clean TiN(100) slab, surface Ti atom (bonded to 5 N, and to Cl of the adsorbate; level with the adsorbate-free surface's top heavy atom; one of 5 alike) beside the adsorbed product of the step WCl5 → WCl4* + Cl*, surface coverage 0.86 nm⁻² | PBEsol ΔSCF on r2SCAN+rVV10 geometries (remark: its lab check passed, but had no case like this; may be in another magnetic state; its calibration, in a metal, may not carry over; the product may have lower forms) | core-level Ti 2p3/2 binding energy (from the Fermi level, calibrated to one measured line) 454.93 eV
clean C54-TiSi2(001), surface Ti atom (bonded to 7 Si, and to N of the adsorbate; 0.1 Å above the adsorbate-free surface's top heavy atom) beside reacted Ti(NEtMe)4 (split into C9H24N3Ti (on Si and Ti) and C3H8N (on Ti)), surface coverage 0.64 nm⁻² | r2SCAN ΔSCF on r2SCAN+rVV10 geometries (remark: its lab check passed, but had no case like this; the thin slab distorts; the surface is metastable, as it has a lower form; its calibration, in a metal, may not carry over; other products may be lower) | core-level Ti 2p3/2 binding energy (from the Fermi level, calibrated to one measured line) 453.94 eV
pristine (101) facet of anatase TiO2, surface Ti atom (bonded to 5 O, and to N of the adsorbate; 0.8 Å below the adsorbate-free surface's top heavy atom) beside intact adsorbed N2O, surface coverage 0.86 nm⁻² | PBEsol ΔSCF on r2SCAN+rVV10 geometries (remark: its calibration, in a metal, may not carry over; less sure for a transition metal in a compound) | core-level Ti 2p3/2 binding energy (from the vacuum level of the adsorbate-free surface, calibrated to one measured line) 462.97 eV
AlN (10-10) face with all top aluminum sites singly occupied by NH2 and all top nitrogen sites singly occupied by hydrogen, Ti atom (bonded to 4 Cl, and to 2 N of the surface) of intact adsorbed TiCl4, surface coverage 1.08 nm⁻² | HSE06 ΔSCF on r2SCAN+rVV10 geometries (remark: its lab check passed, but had no case like this; its calibration, in a metal, may not carry over; less sure, as electrons probably drifted into a level that the hole pulls down; less sure for a transition metal in a compound) | core-level Ti 2p3/2 binding energy (from the vacuum level of the adsorbate-free surface, calibrated to one measured line) 461.65 eV